DFT results

monoclinic Al3As2GaP2 (space group Pm), under uniaxial strain of +2.4% in the [001] direction, other dimensions fixed by DFT (PBEsol) (remark: doubtful) → average electronic part of the relative permittivity 9.802, long-wavelength index of refraction (isotropic average) 3.131
ZnTe (space group F-43m), +1% biaxial strain in the (001) plane by DFT (PBE) (remark: doubtful) → average electronic part of the relative permittivity 9.127, long-wavelength index of refraction (isotropic average) 3.021 [expt.: unstrained ZnTe (cubic (-43m), F-43m): refractive index = 2.91 (at 700 nm); unstrained ZnTe (sphalerite, F-43m): electronic permittivity = 7.28]
orthorhombic AlInN2 (space group Pmn21) by DFT (PBEsol) (remark: doubtful) → average electronic part of the relative permittivity 6.299, long-wavelength index of refraction (isotropic average) 2.510
ZrSiO4 (space group I41/amd) by DFT (PBEsol) → average electronic part of the relative permittivity 4.222, long-wavelength index of refraction (isotropic average) 2.055, optical anisotropy Δn (n_e − n_o) 0.059 [expt.: electronic permittivity = 3.84 (zircon, above 10^12 Hz), refractive index = 1.95 (zircon, average), size of the birefringence = 0.059 (zircon, at 589 nm)]